DFT results

TaVCrRu (F-43m, #216) by r²SCAN -> DOS at EF 0.32 per eV per atom
V2Ru5GaB2 (P4/mbm) by r²SCAN -> DOS at EF 0.46 per eV per atom